crystal; space group; functional; result
orthorhombic Cd4Se2STe; Cmmm; LDA; "Hill-averaged shear modulus GH 30.22 GPa; E_Hill 79.70 GPa; Poisson's ratio from the Hill-averaged bulk and shear moduli 0.318; longitudinal acoustic velocity (polycrystalline average) 3.999 km/s; shear sound speed (polycrystalline) 2.064 km/s; θD^el 243.9 K"
tetragonal Cs4KCuO2Te; P4/mmm; MACE-MPA-0+D3(BJ) (machine-learned potential); "Hill-averaged shear modulus GH 10.55 GPa; E_Hill 27.51 GPa; c11 39.24 GPa; c12 11.74 GPa; c13 14.42 GPa; c33 53.43 GPa"
monoclinic Sc4InGaN6; P2/m; GGA-PBEsol; "Hill-averaged shear modulus GH 120.3 GPa; E_Hill 302.5 GPa; Poisson's ratio from the Hill-averaged bulk and shear moduli 0.257; longitudinal acoustic velocity (polycrystalline average) 8.117 km/s; shear sound speed (polycrystalline) 4.640 km/s"
CsKTe; F-43m; GGA-PBEsol; "Hill-averaged shear modulus GH 4.48 GPa; E_Hill 12.03 GPa; c11 20.55 GPa; c12 8.85 GPa; c44 3.74 GPa"
CaMg3Rh4N4; I4/mmm; SevenNet-l3i5 (machine-learned potential); "Hill-averaged shear modulus GH 49.06 GPa; E_Hill 130.5 GPa; maximum zone-centre vibrational frequency of the computational cell 568.4 cm⁻¹; enthalpy of mixing ΔH_mix from the P4/mmm end members CaRhN and MgRhN 45.44 meV/atom; Poisson's ratio from the Hill-averaged bulk and shear moduli 0.330; longitudinal acoustic velocity (polycrystalline average) 5.664 km/s"
cubic Sc6TaVO2; Fm-3m; SevenNet-0 (machine-learned potential); "Hill-averaged shear modulus GH 69.25 GPa; E_Hill 186.0 GPa; c11 293.1 GPa; c12 149.4 GPa; c44 67.54 GPa; Poisson's ratio from the Hill-averaged bulk and shear moduli 0.343"
Tl2SnMg2Te4; C2/m; PET-OMAD-S (machine-learned potential); "Hill-averaged shear modulus GH 12.60 GPa; E_Hill 31.99 GPa; Poisson's ratio from the Hill-averaged bulk and shear moduli 0.269; longitudinal acoustic velocity (polycrystalline average) 2.516 km/s; shear sound speed (polycrystalline) 1.414 km/s; θD^el 147.9 K"
tetragonal Mg3AuAg2; P4/mmm; PET-MAD-S 1.6 (machine-learned potential); "Hill-averaged shear modulus GH 29.84 GPa; E_Hill 78.48 GPa; c11 85.99 GPa; c12 63.75 GPa; c13 62.18 GPa; c33 88.15 GPa"